| Formula | Symmetry | Case | Functional | Result |
|---|---|---|---|---|
| Rb2MgCdF6 | Fm-3m | +2% biaxial strain in the (001) plane, other dimensions held | HSE06+BSE | electron–hole binding energy of the lowest direct excitonic state 1.663 eV; lowest optically allowed excitonic transition energy 5.703 eV; n(589 nm) with excitonic effects 1.549 |
| Cs3ClBr2 | No. 164 | - | G0W0+BSE | electron–hole binding energy of the lowest direct excitonic state 0.946 eV; lowest optically allowed excitonic transition energy 6.445 eV; n(589 nm) with excitonic effects 1.620 |
| LiN3 | R-3m | - | G0W0+BSE | electron–hole binding energy of the lowest direct excitonic state 3.259 eV; n(589 nm) with excitonic effects 1.692 |
| C7H6N2 | No. 4 | at 2 GPa | HSE06+BSE | electron–hole binding energy of the lowest direct excitonic state 1.110 eV; lowest optically allowed excitonic transition energy 3.271 eV; n(589 nm) with excitonic effects 2.031 |